Task: estimate the r2SCAN result for BaF (barium monofluoride) [Fddd].
Answer: mean Bader basin volume (Ba) 48.7 Å³ and mean Bader basin volume (F) 17.4 Å³

Q: What does r2SCAN give for calcium hafnium nitride (CaHf₃N₄) [P6₃/mmc]?
A: The mean Bader basin volume (Ca) is 11.8 Å³, the mean Bader basin volume (Hf) is 11.0 Å³ and the mean Bader basin volume (N) is 13.3 Å³.